Calculated properties

formula  case  theory  remark  segregation energy from the film's middle (negative if favorable) [eV per Hf]
vacuum-separated ZrO2 (001) slab containing 6 cation layers and constructed from the monoclinic structure (space group P21/c)  2×1, bare, 1 Hf for Zr per cell (54 Å²), dopants in the cation layer just beneath the outermost one  r2SCAN on r2SCAN+rVV10 geometries  the same calculation in r2SCAN+rVV10 missed its lab check  -0.025